Calculations on B2 MgAg in Pm-3m with r2SCAN (remark: without LO-TO splitting) yield an ω_max(Γ) of 207 cm⁻¹.